Simulation summary

compound, case, functional, remark, result
"loss of one O atom from adsorbed OSiO to the surface, forming SiO* and O*, on Al-terminated Al3Ti(110)", -, harmonic transition-state theory on RPBE//rev-vdW-DF2, the surface itself rearranges, decadic logarithm of the forward rate coefficient in s⁻¹ at 200 °C 9.6; decadic logarithm of the forward rate coefficient in s⁻¹ at 300 °C 10.3; decadic logarithm of the forward rate coefficient in s⁻¹ at 400 °C 10.8
substitutional S at the Al site of the Σ5 (310)[001] symmetric tilt grain boundary in CsCl-type IrAl, "site of lowest segregation energy, one solute atom per 0.85 nm²", r2SCAN meta-GGA, -, nearest Al neighbor distance of the S solute 2.19 Å; nearest Ir neighbor distance of the S solute 2.26 Å; Bader charge on the S solute atom -1.05 e; S solute Voronoi volume 16.0 Å^3
"thermal atomic layer deposition of Ir on Ir(111) from IrH(PF3)4 and N2H4, with IrH(PF3)4 dosed first", "doses: 10 Pa for 2 s then 100 Pa for 10 s, with 5 s purges", a mean-field microkinetic model on rev-vdW-DF2 (worse than guessing on published processes), "this model missed its lab check; no growth of Ir; that may be false, as this functional puts deposition too far uphill", net number of Ir atoms deposited per unit area per cycle at 100 °C 0.00 atoms/nm²; net number of Ir atoms deposited per unit area per cycle at 200 °C 0.019 atoms/nm²; net number of Ir atoms deposited per unit area per cycle at 300 °C 0.016 atoms/nm²; net number of Ir atoms deposited per unit area per cycle at 400 °C 0.025 atoms/nm²
"hydroxylated monoclinic HfO2(-111), with 2.3 terminal OH and 2.3 bridging OH per nm²", "O atom (bonded to P, and to Hf of the surface) of intact adsorbed BuPO3H2, coverage 0.76 per nm²", HSE06 ΔSCF on r²SCAN+rVV10 geometries, "not checked against measurements; at best metastable, as a reacted form is lower", core-level O 1s binding-energy shift (relative to O bonded to P in gaseous BuPO3H2) -0.30 eV
perovskite cell of 8 CaTiO3 units with co-substitution of 1 Ca by La and 1 O by N, "lowest-energy config. found, stress σ = 0, s.g. P1", r²SCAN+rVV10, not checked against measurements, mean Ca–X distance (X = bonded atom) 2.484 Å; minimum Ca bond distance d_min 2.326 Å; effective number of nearest neighbors around Ca 7.7; largest calcium shift from the ideal position 0.25 Å; mean La–X distance (X = bonded atom) 2.537 Å; minimum La bond distance d_min 2.341 Å
reaction RhCl3* → RhCl2* + Cl* on Si-terminated MnP-type RhSi(011) (axes b < a < c) precovered with 3.8 N(CH3)2 per nm², slab area 1.58 × 10⁻¹⁴ cm² per cell, harmonic transition-state theory on rev-vdW-DF2, "this method missed its lab check on clean surfaces' barriers; the layer rearranges into a higher form than its reference, and a lower one may exist; an adsorbed state may be short-lived; it may split as it lands; may be too fast, as any rise to the separated fragments isn't counted", decadic logarithm of the forward rate coefficient in s⁻¹ at 200 °C 10.0; decadic logarithm of the forward rate coefficient in s⁻¹ at 300 °C 10.4; decadic logarithm of the forward rate coefficient in s⁻¹ at 400 °C 10.8
a-SiO2 with a low mass density, one CO molecule, transition-state theory on rev-vdW-DF2 on r²SCAN+rVV10 geometries, not checked against measurements; the glass is a bond-switching model; uncertain by an order of magnitude or more; a real film may be far more permeable, "median log10 gas permeability over 5 cells (mol·m⁻¹·s⁻¹·Pa⁻¹, dilute limit, 25 °C) -14.5; median log10 gas permeability over 5 cells (mol·m⁻¹·s⁻¹·Pa⁻¹, dilute limit, 200 °C) -14.5; median log10 gas permeability over 5 cells (mol·m⁻¹·s⁻¹·Pa⁻¹, dilute limit, 400 °C) -14.4; median log10 gas permeability over 5 cells (mol·m⁻¹·s⁻¹·Pa⁻¹, dilute limit, 900 °C) -14.1"
non-crystalline SiO2 with 1 mol of OH per 6 mol of Si (simulation cell Si36O75H6), one H2 molecule, r²SCAN on r²SCAN+rVV10 geometries, not checked against measurements; the glass is a bond-switching model, "gas permeation barrier, taken as the maximum insertion energy along the easiest path through the glass with respect to the free gas (median of 5 supercells) 0.39 eV; energy barrier for diffusion along the easiest path through the glass (highest point minus lowest-energy site, median of 5 supercells) 0.45 eV"